DFT results

Sc3Y2Ga2N7 in R3m / PBEsol / effective mass of electrons 0.33 m_e
Co2BiAsS2 in P21, on the lattice of Ir2BiAsS2 / TASK (remark: doubtful) / effective mass of electrons 2.12 m_e
RbKMgSnTe4 in P4222 / r2SCAN / effective mass of electrons 0.32 m_e
C11H15CuCl2N2O2 in P1, at 2 GPa / LDA (remark: doubtful) / effective mass of electrons 3.73 m_e
GeTeF6 in R-3, at 15 GPa / HSE06 (remark: doubtful) / effective mass of electrons 0.76 m_e
Li2MnBr5 in Cm / PBEsol / effective mass of electrons 0.80 m_e
BaSrAg2O8 in P1 / PBEsol (remark: doubtful) / effective mass of electrons 1.38 m_e
SrBi2O4 in C2/m / r²SCAN+D3(BJ) / effective mass of electrons 0.45 m_e
Ba3Al2O6 in I4/mmm / r2SCAN / effective mass of electrons 1.04 m_e
thortveitite-type magnesium diarsenate, +1% uniaxial strain along [010] / r2SCAN / effective mass of electrons 0.42 m_e
carbon diselenide (CSe2) in Pa-3 / LDA / effective mass of electrons 1.38 m_e
Ga3B2As5 in Imm2 / r2SCAN / effective mass of electrons 0.32 m_e
C6H12N2S4 in P-1 / rMGGAC / effective mass of electrons 0.71 m_e
Cs2LiInCl6 in Fm-3m, on the lattice of Cs2LiFeCl6 / LDA / effective mass of electrons 0.47 m_e
C10H8I2N2Pt in C2/c, at 6 GPa / rVV10 (remark: doubtful) / effective mass of electrons 2.62 m_e
GaB3N4 in Imm2 / rev-vdW-DF2 / effective mass of electrons 0.58 m_e
Sr3SnHf2O9 in P4/mmm, at 1.5 GPa / r2SCAN / effective mass of electrons 0.44 m_e
MgCd2Hg2S5 in R3m / optB88-vdW / effective mass of electrons 0.08 m_e
CsLiTeBr4Cl2 in C2, at 4 GPa / TASK / effective mass of electrons 1.17 m_e
Pb2ZrSnO6 in Pmm2 / WC / effective mass of electrons 0.34 m_e
Al6BAs7 in R3m / PBEsol / effective mass of electrons 0.10 m_e
C3H9Br2IS in C2/c / PBEsol (remark: doubtful) / effective mass of electrons 3.42 m_e
MgSc2Se2S2 in C2 / PBEsol / effective mass of electrons 1.35 m_e
dry ice (carbon dioxide), at 6 GPa / HSE06+D3 / effective mass of electrons 0.80 m_e